the third TS of H2PO4⁻-induced Si–N bond scission in aqueous Si(NH2)(OH)2-N(SiH3)2 (a molecular model of silicon nitride) (3 further explicit waters, etchant at 1 mol/L, associative path; at this point: Si-N breaks) was studied in ωB97M-V/SMD//B3LYP-D4, where its Wiberg bond index (WBI) for the Si-N bond to the departing group equals 0.19, its IAO-derived charge of the silicon center equals 1.88 e and its partial charge on the leaving nitrogen from intrinsic atomic orbital analysis equals -1.15 e.
Within HISS, a near-interface V_Si for SiO2 on polar-face 4H-SiC (model 3) (4H-SiC(0001) Si face against SiO2, interface 1, 3.2 Å into the 4H-SiC, 4 C nearest neighbours) (remark: one site in one model; a metastable level in HSE06; the defect moves or rebonds away from this site; the same calculation in HSE06 missed its lab check) is found to have a thermodynamic transition level ε(+1/-1) relative to the 4H-SiC valence band maximum of 1.96 eV.
CH2CNH* → CH2CN* + H* on Al/Cu-terminated η2-CuAl(001) (axes b < c < a) was studied in harmonic transition-state theory on RPBE//rev-vdW-DF2, where its log10 of the forward rate coefficient in s⁻¹ at 200 °C equals -1.9, its log10 of the forward rate coefficient in s⁻¹ at 300 °C equals 0.7, its log10 of the forward rate coefficient in s⁻¹ at 400 °C equals 2.6, its base-10 logarithm of the per-site reverse rate constant in s⁻¹ at 300 °C and unit coverages equals 0.8 and its log₁₀ of the surface reaction probability per collision from the gas phase at 300 °C equals -0.9.
an O vacancy with added H near the interface of amorphous HfO2 on amorphous Al2O3 (0.1 Å into the amorphous Al2O3 from interface 1) was studied in DFT-HSE06 (remark: one site in one model; the defect moves or rebonds away from this site; a lower structure may be missing; the passivant doesn't stay bonded at the defect; its depth differs with its charge; not checked against measurements), where its E_bind of H (isolated-atom reference, positive = stable against loss of the atom), E_F at mid-gap of amorphous HfO2 equals 2.48 eV.
Within DFT-r2SCAN, a complex of a carbon-for-boron substitution and a carbon-for-boron substitution in zincblende BN (lowest-energy configuration for each charge state) (remark: not checked against measurements) is found to have a relaxation volume ΔV_rel of the 0 charge state of 2.6 Å3, a (dE_f/dε_∥)_min over orientations, (001) biaxial strain, tension positive, q = 0 of -141 meV/%, a (dE_f/dε_∥)_max over orientations, (001) biaxial strain, tension positive, q = 0 of -18 meV/%, a rate of change of the formation energy with uniaxial-stress tensile strain along [110], q = 0, lowest value over orientations of -98 meV/% and a highest slope of formation energy vs. tensile strain among defect orientations, uniaxial stress along [110], charge 0 of 80 meV/%.
Within HSE06 on r²SCAN geometries, an O atom (bonded to 3 Ga at 1.85 to 1.88 Å) in amorphous phase of In-Ga-Zn-O with 1:4:1 cation stoichiometry (quenched, defect-free, sample ID 4) (remark: such values missed their lab check; a learned potential made the glass) is found to have a ¹⁷O C_Q of 5.98 MHz.
the aqueous cleavage of the Si-Cl bond of Si(SiH3)3-Cl (a cluster model of silicon after a halogen's etch) by HF (no further explicit waters, etchant at 1 mol/L, direct path with no adduct) was studied in DLPNO-CCSD(T)/CBS//B3LYP-D4 plus ωB97M-V/SMD solvation (remark: this method missed its lab check), where its free energy of the pre-reaction complex with respect to the isolated reactants at 25 °C equals 23.9 kJ mol⁻¹, its Gibbs energy at 25 °C of the activated complex (forming Si···F, breaking Si···Cl, transfer of H) minus that of the isolated reactants equals 167.5 kJ mol⁻¹ and its ΔG_PC relative to isolated reactants (T = 25 °C) equals 13.1 kJ mol⁻¹.
Within DD-PBE0 on HSE06 geometries, a complex of a carbon-for-aluminum substitution and a zinc-for-aluminum substitution in alpha-Al2O3 (space group No. 167) (charge -1, spin 1/2, about C1 symmetry, nucleus: O with 1 C at 1.40 Å and 3 Al at 1.97 to 2.12 Å, 1.4 Å from the atom with the most spin) is found to have an a_iso(¹⁷O) of -16.9 MHz, a ¹⁷O dipolar hyperfine coupling T (A∥ = a_iso + 2T) of -12.5 MHz, a C_Q(¹⁷O) of -8.72 MHz and a spin density integrated over the atom's Voronoi cell of 0.060 electrons.
Within rev-vdW-DF2 on r²SCAN+rVV10 geometries, the reaction P-O + HBr → P-Br + H-O of one molecule with one P-O bond in glassy phosphosilicate network of composition Si32P4O74 with 0.125 P atoms per Si (local environment of one typical 1.55 Å bond: 4 O around the attacked P, 1 P and 1 Si around the departing O, with a 152° bond angle at the latter) (remark: not checked against measurements; the glass is a bond-switching model) is found to have an E(pre-reaction complex) − E(empty glass) − E(free molecule) of 0.10 eV.
A C atom (in C5H7O2; bonded to H and 2 C) of the adsorbed product of the step Cu(acac)2 → Cu(acac)* + acac* on clean Al(111) (adsorbed at an areal density of 0.91/nm²) was studied in r²SCAN+rVV10 (remark: the product may have lower forms), where its d_C-H equals 1.08 Å, its bonded C–C distance equals 1.40 Å and its height above the topmost non-hydrogen atom of the adsorbate-free surface equals 3.7 Å.
Within RPBE//rev-vdW-DF2, the surface reaction SiCl3CH3_ads → SiCl2CH3_ads + Cl_ads on single-crystal Co(0001) (remark: further bonds break past the saddle) is found to have an apparent activation barrier, referenced to the gas-phase reactant of 1.38 eV.
Within DFT-r2SCAN, a Ga atom (bonded to 4 O; 3.49 Å from the defect) at an O vacancy (charge +2; the missing O was bonded to 2 Ga and 1 Zn; nearest metals Zn at 2.2 Å, Ga at 2.7 Å, Ga at 3.3 Å, Ga at 3.5 Å and Zn at 3.5 Å) in amorphous Ga-Zn oxide (Ga:Zn = 2:1) (remark: not checked against measurements; a learned potential made the glass; without the cell's charged background, about 0.2 eV higher per unit of positive charge; with the core hole its sign may differ) is found to have an initial-state contribution to the Ga 1s binding energy shift from the average over Ga atoms in the defect-free film of 0.51 eV and a ΔE_B(Ga 1s, initial state) with respect to the same site in the defect-free cell of 0.36 eV.
a shorted capacitor of polar (Pca21) ZrO2 (001) between Ti-ended TiN(111) electrodes (8 cation planes thick, rock-salt TiN strained to fit the film, abrupt single-domain model, polarization counted from cubic fluorite, with 1/2 N added for each outermost cation at its top interface) was studied in r²SCAN+rVV10 (remark: not checked against measurements), where its energy of the up-polarized state relative to the down-polarized state equals -0.21 J m-2 and its top-electrode bias that makes the up and down polarization states degenerate, to first order equals 0.23 V.
the aqueous cleavage of the Si-N bond of Si(NHSiH3)(OH)2-NHSiH3 (a cluster model of silicon nitride) by HF with H3PO4 (3 further explicit waters, etchant at 1 mol/L, its parts already together, associative path) was studied in ωB97M-V/SMD//B3LYP-D4 (remark: this method missed its lab check; the change with temperature is unreliable; ωB97M-V's Si-N barriers are far below those from measured etch rates), where its free energy of activation ΔG_act (80 °C, max. rise from reactants or any prior minimum) equals 51.0 kJ mol⁻¹, its base-10 logarithm of the per-bond Eyring rate in s⁻¹ at 80 °C and a pre-associated etchant concentration of 1 mol L⁻¹ equals 5.3, its free energy of activation ΔG_act (160 °C, max. rise from reactants or any prior minimum) equals 69.1 kJ mol⁻¹ and its base-10 logarithm of the per-bond Eyring rate in s⁻¹ at 160 °C and a pre-associated etchant concentration of 1 mol L⁻¹ equals 4.6.
A rhenium substitutional in diamond-cubic Ge (lowest-energy configuration for each charge state) was studied in DD-r²SCAN, where its lowest principal value of the force dipole tensor at defect charge q = 0 (positive when it dilates the crystal) equals -0.1 eV, its median of the three elastic dipole tensor eigenvalues for the defect with charge 0 (positive when the crystal tends to expand) equals -0.1 eV and its largest principal value of the elastic dipole tensor in charge state 0 (positive for lattice expansion) equals 0.9 eV.
Within harmonic transition-state theory on RPBE//rev-vdW-DF2, the elementary step Rh(CH2CHCH2)(CO)2* → Rh(CH2CHCH2)(CO)* + CO* over the Al/Rh termination of RhAl(110) after deposition of 15.8 Al atoms per nm² (lateral cell area: 1.01 nm²) (remark: the surface itself rearranges; may be too fast, as any rise to the separated fragments isn't counted) is found to have a log10 of the forward rate coefficient in s⁻¹ at 200 °C of 7.9, a log10 of the forward rate coefficient in s⁻¹ at 300 °C of 8.7, a log10 of the forward rate coefficient in s⁻¹ at 400 °C of 9.3 and a log₁₀ of the surface reaction probability per collision from the gas phase at 300 °C of -6.2.
An ordered monolayer of the phosphonic acid C6H7O3P (R-PO(OH)2 → RPO3H* + ½ H2, R = phenyl) on clean Ag(111) was studied in BEEF-vdW on rev-vdW-DF2 geometries (remark: not checked against measurements; a small difference, which magnifies errors), where its ΔE per added molecule (3.47 → 3.97 molecules/nm², ΔE < 0 favorable) equals -1.0 eV and its ΔE per added molecule (3.97 → 4.63 molecules/nm², ΔE < 0 favorable) equals -0.7 eV.
Within rev-vdW-DF2, the reaction Ti(N(CH3)2)3(Cp)* → Ti(cyclo[CCHCHCHCH])(N(CH3)2)3* + H* on Si-terminated C54-TiSi2(111) precovered with 17.6 Ti per nm² (lateral cell area: 1.82 nm²) (remark: the program warned about an electronic state) is found to have a length of the breaking C-H bond in the transition state of 1.54 Å, a ν_imag of the transition state (magnitude, slab frozen) of 790 cm⁻¹ and a ZPE(TS) − ZPE(reactant state) of -0.08 eV.
One H2 molecule in a-WO3 was studied in r²SCAN on r²SCAN+rVV10 geometries (remark: not checked against measurements; a learned potential made the glass; its cells are open ones, with large voids; in some cells a lower path may be missing, or a structure isn't fully relaxed, or the top is approximate, as no saddle converged), where its median of E_TS − E_min for diffusion over 3 cells (TS: highest point of the easiest path through the glass, min: lowest-energy site) equals 0.06 eV.
An O atom (bonded to 1 In and 2 Ga at 1.87 to 2.08 Å) in amorphous In-Ga oxide (In:Ga = 1:2) (defect-free, quenched sample 6) was studied in HSE06 on r²SCAN geometries (remark: such values missed their lab check; a learned potential made the glass), where its ¹⁷O C_Q equals 5.78 MHz.
polar orthorhombic (Pca21) Hf0.5Zr0.5O2 with Sn on 6.25% of the cation sites (biaxially strained (0%) (001) film, single Hf15Zr15Sn2O64 SQS, coherent polarization reversal, O-crossing path through Pbcm (cation planes traversed)) was studied in r²SCAN+rVV10 (remark: this method missed its lab check; real films switch at far lower fields), where its intrinsic E_c from the steepest slope of the path (forward) equals 15.3 MV/cm and its intrinsic switching field from the maximum slope of the energy path, backward equals 15.3 MV/cm.
CH3OH* decomposition to CH3O* and H* on the (111) face of iridium carrying 1.9 acetylacetonate groups per square nanometer (1.61 nm² cell, acac: acetylacetonate) was studied in RPBE//rev-vdW-DF2 (remark: the barrier may be too high, as the path starts above the reactants' lowest state; the reactant is unbound in this method, so this means little), where its activation energy (E_a) relative to the adsorbed reactant state equals 0.61 eV.
the product complex of the gas-phase protolysis ScCp2Cl + HBr → ScCp2Br + HCl (singlet state) was studied in ωB97X-D3(BJ), where its entropy with respect to the infinitely separated reactants (298 K, 1 bar) equals -148.9 J/(mol K) and its Hirshfeld fragment charge (first reactant) equals 0.17 e.
Within rev-vdW-DF2, the reaction CoCp(CO)2* → CoCp(CO)* + CO* on Si-terminated CoSi2(111) precovered with 3.4 (Cp) per nm² (lateral cell area: 1.49 nm²) (remark: this method missed its lab check on clean surfaces' barriers; the barrier may be far too high, as the path may not begin at the reactant's lowest pose; the layer rearranges into a higher form than its reference, and a lower one may exist; the search may have missed a lower arrangement of the layer) is found to have an activation energy (E_a) relative to the adsorbed reactant state of 1.33 eV and an apparent activation barrier, referenced to the gas-phase reactant of 0.69 eV.
A Zn atom (bonded to 3 O at 1.92 to 2.22 Å and 1 Ga at 2.45 Å; 1.6 Å from the defect's centre; 0.7 Å into the amorphous InGaZnO4 from the interface) at an O vacancy (charge 0; 0.2 Å into the amorphous InGaZnO4 from the interface) in a stack of amorphous Al2O3 on an amorphous InGaZnO4 substrate was studied in HSE06 ΔSCF (remark: atoms' shifts narrowly missed their lab check; one small model of the interface), where its E_B(Zn 2p, with defect) − E_B(Zn 2p, same atom without defect) equals -0.05 eV.
Within HISS, a Ga vacancy near the interface between Al2O3 and GaN(0001) (distance from interface 1 3.4 Å, within GaN, (0001) Ga-face in contact with Al2O3) (remark: one site in one model; a metastable level in HSE06; the defect moves or rebonds away from this site; includes a wider rearrangement of the stack; the same calculation in HSE06 missed its lab check) is found to have a (+2/+1) charge transition level above the VBM of GaN of 3.51 eV and a (+1/0) charge transition level above the VBM of GaN of 1.30 eV.
Within ωB97M-V/C-PCM//B3LYP-D4, the aqueous-phase reaction of H2O2 with the hafnium silicate model cluster HfF3–OSi(OH)3 that breaks the Hf–O bond but preserves the O–O bond (3 additional explicit water molecules, 1 M etchant, pathway in which the metal first binds the incoming group) (remark: this method missed its lab check; includes the metal's uptake of water; the metal may hold too few waters; forms with a further bridge, which can be much lower, were left out) is found to have a ΔG(separated reactants → TS2) at 25 °C with 2 H transfers in TS2 of -66.8 kJ mol⁻¹ and a G_rel of the 3rd TS (Hf-O bond-breaking step, T = 25 °C, zero at isolated reactants) of -77.7 kJ mol⁻¹.
Hf(CpH)(NH2)Cp adsorbed on Hf/N-terminated HfN(100) was studied in RPBE//rev-vdW-DF2 (remark: the same calculation in rev-vdW-DF2 missed its lab check), where its energy of formation from Hf(s), CH4(g), NH3(g) and H2(g) equals 10.84 eV.
Within rev-vdW-DF2 with HSE06 band edges, a lithium-for-gallium substitution in ordered Ga0.875Al0.125As (space group No. 216) (ordered alloy, 24g, 4 As first neighbours averaging 2.46 Å, elemental-reservoir limit with zero chemical potential offsets) (remark: not checked against measurements) is found to have a defect formation enthalpy with the Fermi energy at midgap of 0.56 eV and a q minimizing the formation energy E_f(q) at E_F = E_g/2 above the VBM of -2 e.
The etch step *GaCl2 + HCl(g) → *GaCl2-Cl + H (on 1 As), where Cl is shared with Ga (HCl splitting its H-Cl bond; once the site has reacted with 2 HCl) on bare GaAs(110) (1.35 nm² cell) was studied in r²SCAN+rVV10 (remark: the molecule first splits at other atoms), where its zero-point correction to the activation barrier (from an intermediate) equals -0.02 eV and its change in zero-point energy from the separated reactants to the transition state equals -0.04 eV.
the reaction CO* → C* + O* on Si-terminated TaSi2(10-12) precovered with 5.9 O per nm² (1.53 nm² cell) was studied in harmonic transition-state theory on RPBE//rev-vdW-DF2 (remark: the surface itself rearranges; the barrier may be too high, as the path starts above the reactants' lowest state), where its log10 of the forward rate coefficient in s⁻¹ at 200 °C equals -4.6, its log10 of the forward rate coefficient in s⁻¹ at 300 °C equals -1.7, its log10 of the forward rate coefficient in s⁻¹ at 400 °C equals 0.3 and its base-10 logarithm of the per-site reverse rate constant in s⁻¹ at 300 °C and unit coverages equals -9.4.
A C atom (in C7H17HfN2O2; bonded to 2 H, N and C; one of 2 alike) of the adsorbed product of the step O-Hf(NEtMe)3* + HCOOH → O-Hf(NEtMe)2(O2CH)* + HNEtMe (earlier: Hf(NEtMe)4 binds at O-H and loses NEtMe as HNEtMe) on α-cristobalite SiO2(101) with 4.9 single silanols per nm² (coverage 0.61 per nm²) was studied in r²SCAN ΔSCF on r²SCAN+rVV10 geometries (remark: not checked against measurements; the product may have lower forms), where its carbon 1s core-electron binding energy shift (ΔCEBE) from C bonded to 2 H, N and C in gaseous tetrakis(ethylmethylamino)hafnium equals 0.04 eV, its initial-state core-level binding-energy shift of C 1s relative to C bonded to 2 H, N and C in TEMAH gas equals 0.60 eV and its final-state (screening) contribution to the C 1s core-level shift relative to C bonded to 2 H, N and C in gaseous Hf(NEtMe)4 equals -0.56 eV.